We ran the Bethe-Salpeter equation (on r²SCAN's bands, from G0W0's gap) on Ti$_3$K$_2$O$_7$ (space group #39) (gap: G0W0) and found that its calculated E$_{opt}$ (lowest bright exciton, QP gap from G0W0) is 4.67 eV.
When Sr2CdWO6 (space group P21/c) (gap: G0W0) is calculated with the Bethe-Salpeter equation (on r²SCAN's bands, from G0W0's gap), the calculated E$_{opt}$ (lowest bright exciton, QP gap from G0W0) is 4.46 eV.
We ran the Bethe-Salpeter equation (on r²SCAN's bands, from G0W0's gap) on BeP2O4F4 (space group C2) (gap: G0W0) and found that its calculated E$_{opt}$ (lowest bright exciton, QP gap from G0W0) is 8.96 eV.
We ran the Bethe-Salpeter equation (on r²SCAN's bands, from G0W0's gap) on Rb$_2$Ge$_2$O$_5$ (space group #155) (gap: G0W0) and found that its calculated E$_{opt}$ (lowest bright exciton, QP gap from G0W0) is 5.20 eV.